monoclinic Nb₄Mn₅Ge₃ (niobium manganese germanide) in C2/m; r²SCAN; modulus of elasticity in shear: 101 GPa; E: 243 GPa
Ge3MoN3 in P-3m1; r²SCAN; volume per atom: 13.3 A^3/atom